Calculated properties

| Compound | Symmetry | System | Theory | Result |
|---|---|---|---|---|
| Ga2PN | Amm2, orthorhombic | - | HSE | calculated min. direct gap 0.828 eV |
| IrW2Ta2 | I4/mmm, tetragonal | - | r²SCAN | V/N 16.4 Å³ per atom |
| AlCoCuMn | F-43m, cubic | - | OFR2 | E_form -0.22 eV/atom |
| Cu5VNb4 | P4/mmm, tetragonal | - | SevenNet-l3i5 (machine-learned potential) | G_Hill 45.35 GPa; Hill-averaged Young's modulus 124.3 GPa; single-crystal elastic constant C11 197.7 GPa; single-crystal elastic constant C12 135.3 GPa; single-crystal elastic constant C13 146.5 GPa; single-crystal elastic constant C33 196.6 GPa |
| ZrWSe2Te2 | P-3m1 | - | r2SCAN+rVV10 | mass density 7.574 g/cm3; average nearest-neighbor distance 2.726 angstrom; a-axis length 3.657 angstrom; c 13.03 angstrom; average distance from the W site to its 6 nearest neighbors 2.592 angstrom |
| PtNiO4 | P-3m1, trigonal | under uniaxial strain of -2% in the [0001] direction | r2SCAN+SOC | CBM effective mass 1.24 m0 |
| PbSiO3 | Pm-3m, cubic | - | HSE | CBM effective mass 0.31 m0 |
| In8P3Sb5 | Cm, monoclinic | 29% unlike-species pairs, Cm ordering | r²SCAN | mass density 5.359 g/cm3; average nearest-neighbor distance 2.693 angstrom; a-axis length 14.75 angstrom; unit cell dimension b 4.469 angstrom; c 15.48 angstrom; angle β between the conventional lattice vectors a and c 100.2 degrees |